Calculated properties

Formula, Symmetry, System, Theory, Remark, Result
gaseous PtCl2⁻, -, "doublet, anion of: platinum dichloride", ωB97X-D3(BJ), -, ZPE correction 0.052 eV
a-In–Ga–Zn–O with cation ratio In:Ga:Zn = 2:1:2, -, "O atom (bonded to 2 In, 1 Ga and 1 Zn; 2.86 Å from the defect) at interstitial H (charge -1; as a hydroxyl; nearest metals Ga at 2.5 Å, Ga at 2.6 Å, Zn at 2.7 Å, Zn at 2.7 Å and Zn at 3.0 Å)", r2SCAN meta-GGA, "such values missed their lab check; a learned potential made the glass; it may ionize in a larger cell; metals trap two of the electrons, and in HSE06 such forms are almost never as stable as charge +1; includes a lasting rearrangement of the glass", nuclear quadrupole coupling constant C_Q of ¹⁷O -1.76 MHz; electric-field-gradient (EFG) asymmetry η 0.30
amorphous SiO2 with 4.1 OH per nm², -, "reaction O-H* + WCl5 → O-WCl4* + HCl at a full inhibitor layer of bis(dimethylamino)dimethylsilane (bound by SiMe2(NMe2)2 + H* → SiC4H12N* + C2H7N; 2.1 per nm²), less one molecule per cell,, 1.45 nm² cell", rev-vdW-DF2//r2SCAN+rVV10, not checked against measurements; one patch of a glass that a learned potential made; the reference layer relaxed to a lower form; the slab has a lower form, "ΔE‡ relative to the separated reactants 0.24 eV; E_a from the adsorbed state 1.04 eV; E_TS(inhibited) − E_TS(uninhibited), each at its best site 0.59 eV; reaction energy before product desorption, relative to the separated reactants -0.23 eV; reaction energy to the fully separated products, referenced to the separated reactants -0.12 eV"
W_i in amorphous Ta50Si20N30, -, "geometry-optimized from the largest cavities, site average", r2SCAN meta-GGA, a learned potential made the glass, "Bader charge of W at its equilibrium site 0.25 e; V_Bader(W) at the energy minimum 15.8 Å^3; W magmom, relaxed site 0.0 μ_B; d_NN of W at its relaxed site 2.16 Å"
post-reaction complex of the ligand exchange ZrF4 + SiH2Cl2 → ZrClF3 + SiH2ClF in the gas phase, -, in the singlet electronic state, ωB97X-D3(BJ), -, Zr–F distance (bond broken in the reaction) 2.42 Å; Zr-F MBO (bond broken on reaction) 0.15; Si–Cl distance (bond broken in the reaction) 3.26 Å; Si-Cl MBO (bond broken on reaction) 0.06; distance between the Zr and Cl atoms that become bonded in the reaction 2.38 Å; Mayer bond order of the new Zr–Cl bond made by the reaction 0.92
surface reaction Al(CH3)Cl_ads → Al(CH3)_ads + Cl_ads on single-crystal Rh(211), -, -, rev-vdW-DF2, -, "r(Al···Cl) of the scissile bond in the transition structure 2.62 Å; ν‡ (magnitude of the imaginary frequency, fixed slab) 87 cm^-1; q_Bader(ads) at the TS 0.81 e; ZPE(TS) − ZPE(reactant state) -0.02 eV"
BiCl + O⁺ + 2e⁻ channel in the electron ionization of gas-phase BiOCl, -, -, r2SCAN-D4//ωB97X-D3(BJ), not checked against measurements, minimum energy thermochemically required for the reaction at 0 K 17.18 eV
ordered Hf0.5Zr0.5O2, Pc, "complex of Hf-site Al and an O-site vacancy, ordered alloy, ground-state structure in each charge state", HSE06 hybrid DFT, the supercell may bias an open shell's anisotropy; not checked against measurements, "Fermi level above E_V at which the stable charge state changes between 0 and -1, for a hydrostatic volume change of -1.5% 4.342 eV; Fermi level above E_V at which the stable charge state changes between 0 and -1, for a hydrostatic volume change of +1.5% 4.303 eV; defect level E(0/-1) − E_v, (001) biaxial strain of -2% 4.312 eV; defect level E(0/-1) − E_v, (001) biaxial strain of +2% 4.313 eV; (0/-1) charge transition level above the VBM at -1% strain under uniaxial stress along [100] 4.301 eV; (0/-1) charge transition level above the VBM at +1% strain under uniaxial stress along [100] 4.340 eV"
a-HfO2 (6.7 OH/nm²), -, "reaction O-H* + Hf(NEtMe)4 → O-Hf(NEtMe)3* + HNEtMe (Hf(NEtMe)4 = tetrakis(ethylmethylamido)hafnium) at a full inhibitor layer of trimethoxy(propyl)silane (bound by Si(nPr)(OMe)3 + H* → SiC5H13O2* + CH4O; 2.5 per nm²), less one molecule per cell,, at a gas pressure of 10 Pa, in a 1.19 nm² simulation cell", transition-state theory on ωB97M-V//r2SCAN+rVV10, not checked against measurements; crowded by its periodic images; one patch of a glass that a learned potential made; with estimated vibrations, "log10 of the net rate per site in s⁻¹ at 150 °C, ignoring competing reactions -8.5; log10 of the net rate per site in s⁻¹ at 250 °C, ignoring competing reactions -8.1; log10 of the net rate per site in s⁻¹ at 350 °C, ignoring competing reactions -7.9"
gas-phase dissociative electron attachment e⁻ + Si(vinyl)Cl → Si(vinyl) + Cl⁻, -, -, ωB97M-V//ωB97X-D3(BJ), not checked against measurements, minimum energy thermochemically required for the reaction at 0 K 1.02 eV
clean Ru(0001), -, "reaction Hf(NMe2)4 → Hf(NMe2)3* + NMe2* (Hf(NMe2)4 = tetrakis(dimethylamido)hafnium) at a full inhibitor layer of methanesulfonic acid (bound by MeSO3H → CH3SO3* + ½ H2; 5.7 per nm²), less one molecule per cell,, simulation cell cross-section 1.57 nm²", r2SCAN+rVV10, "not checked against measurements; from a constrained structure, not a true saddle", "ΔE‡ relative to the separated reactants 3.48 eV; E_a from the adsorbed state 4.86 eV; E_TS(inhibited) − E_TS(uninhibited), each at its best site 6.68 eV"
anatase polymorph of TiO2, -, "(112) epilayer, biaxial strain +3%, SG C2/c, parent anatase axes, a ≤ b, single domain, T = 0 K, const. strain", DFT (PBEsol), the same calculation in r2SCAN+rVV10 missed its lab check, orientationally averaged static dielectric constant 61.8; static relative permittivity along the film normal 54.0; zero-frequency relative permittivity along a 76.4; static dielectric tensor component ε_bb 76.4; ε_c(0) 32.5
amorphous GaZnO_x (Ga/Zn = 2/1), -, "Zn atom (bonded to 4 O; 3.37 Å from the defect) at an O vacancy (charge +2; the missing O was bonded to 3 Ga; nearest metals Ga at 2.2 Å, Ga at 2.2 Å, Ga at 2.8 Å, Ga at 3.3 Å and Zn at 3.4 Å)", r2SCAN meta-GGA, such values missed their lab check; a learned potential made the glass; includes a lasting rearrangement of the glass, zinc-67 quadrupolar coupling C_Q -14.5 MHz; electric-field-gradient (EFG) asymmetry η 0.45
a-In–Ga–Zn–O with cation ratio In:Ga:Zn = 1:3:2, -, "Ga atom (neighbours O at 1.83, 1.89 and 1.92 Å; H at 1.60 Å; nearest metal Zn at 2.81 Å; 1.6 Å from the defect) at an O vacancy holding two H (charge 0; as two H on metals; the missing O was bonded to 1 Ga and 3 Zn; nearest metals Ga at 1.8 Å, Zn at 2.0 Å, Zn at 2.2 Å, Zn at 2.2 Å and Ga at 3.0 Å)", LAK on r2SCAN geometries, such values missed their lab check; a learned potential made the glass, ⁷¹Ga quadrupole coupling C_Q (eQV_zz/h) -17.9 MHz; electric-field-gradient (EFG) asymmetry η 0.59
gas-phase reaction TeH(nPr) → TeH + nPr, -, -, PBE0-D3(BJ), spin-orbit coupling is treated only roughly, "bond dissociation enthalpy, ΔH_298 211.5 kJ mol⁻¹; entropy change of the reaction at 298 K and 1 bar 158 J/(mol K)"
the reaction CNH2* → CNH* + H* on W(110), -, -, harmonic transition-state theory on rev-vdW-DF2, this method missed its lab check on barriers, log₁₀ of the forward rate constant k_f (s⁻¹) at 200 °C 3.2; log₁₀ of the forward rate constant k_f (s⁻¹) at 300 °C 5.1; log₁₀ of the forward rate constant k_f (s⁻¹) at 400 °C 6.4; log10 of the reverse reaction rate per site in s⁻¹ at unit coverages and 300 °C -1.4
diamond cubic Si, Fd-3m, "interstitial vanadium (V, which isn't a vacancy), net spin 3 μB at charge +2 and 4 μB at charge +1", DD-r2SCAN, this level is far from its measurements; such values missed their lab check, free-to-bound emission linewidth at 0 K (electron capture in charge state +2) 0.06 eV; free-to-bound emission linewidth at 0 K (hole capture in charge state +1) 0.06 eV
"H-containing amorphous SiBCN (8 at.% H, simulated as Si28B24N54C8H10)", -, "reaction Si-C + H2O → Si-OH + H-C of one molecule with one Si-C bond, attack on Si bonded to 3 N and 1 C, cleaving one 1.93 Å bond to C that carries 2 B and 2 Si, at 95°, 112° and 129° to that bond, site chosen for low TS energy", PBE0-D3(BJ) on r2SCAN+rVV10 geometries, the glass is a bond-switching model; this glass's gap and easiest reactions may be those of defects; a higher saddle may lie on the way, calculated HOMO–LUMO gap of the transition-state cell at Γ 3.81 eV
gaseous PbH2⁺, -, "doublet, in loosely held pieces, cation of: lead dihydride", ωB97X-D3(BJ), -, Hirshfeld charge on Pb 0.88 e; Hirshfeld net atomic charge on each hydrogen 0.06 e; spin population (Hirshfeld) of the lead atom 0.97; Hirshfeld N_α − N_β for each H atom 0.01
an interstitial O2 molecule in amorphous InGaZnO4 (cooled at 270 K/ps), -, "at a site beside a void where it rests at charge 0 as a triplet O2 molecule, with O bonded to no metal, and O bonded to no metal", DD-PBE0, "a learned potential made the glass; not checked against measurements, and a related check on crystals missed; one site in one model; includes a lasting rearrangement of the glass", correlation energy U including structural relaxation 0.23 eV
otherwise clean (2×4)-reconstructed (001) surface of InP with mixed dimers, -, "reaction C2H5* + H* → C2H6(g) (recombinative desorption) at the two atoms of one dimer (In-C2H5 and P-H), periodic surface cell, 2.77 nm²", r2SCAN+rVV10, the surface rearranged as it relaxed, "change in activation barrier due to zero-point energy -0.08 eV; ΔE_ZPE of the reaction, with the products at infinite separation 0.07 eV"
bare Ge(100) in the p(2×2) buckled-dimer reconstruction, -, "surface Ge atom (bonded to 3 Ge, and to B of the adsorbate; 0.4 Å below the adsorbate-free surface's top heavy atom) beside reacted BCl3 (split into BCl2 (on Ge) and Cl (on Ge)), adsorption density 0.78 nm⁻²", PBEsol ΔSCF on r2SCAN+rVV10 geometries, "its lab check passed, but had no case like this; a 3p hole stands in for the 3d one; other products may be lower", "Ge 3d5/2 binding energy (referenced to the vacuum level of the adsorbate-free surface, calibrated to one measured line) 33.83 eV; XPS chemical shift of Ge 3d5/2 from the substrate component 0.01 eV"
amorphous InGaO_x (In/Ga = 2/1), -, "In atom (bonded to 5 O; 3.47 Å from the defect) at interstitial H (charge -1; as H on metal; nearest metals In at 1.8 Å, In at 2.2 Å, In at 2.5 Å, In at 3.0 Å and In at 3.2 Å)", r2SCAN meta-GGA, "not checked against measurements; a learned potential made the glass; usually not the lowest form at this charge; includes a lasting rearrangement of the glass; without the cell's charged background, about 0.2 eV higher per unit of positive charge; with the core hole its sign may differ", initial-state In 1s core-level binding energy shift relative to the In average in the defect-free film 0.04 eV; initial-state In 1s core-level binding energy shift relative to the same atom in the defect-free structure 0.11 eV
Sn replacing Co at the Σ11 (113)[1-10] STGB in fluorite-structure CoSi2, -, one solute per 0.94 nm² of boundary area, DFT (PBEsol), not checked against measurements; the fracture surfaces are metastable, "Rice-Wang embrittlement energy per solute atom, signed negative for embrittlers and positive for cohesion enhancers, solute at its lowest-energy site on either fracture surface -3.34 eV"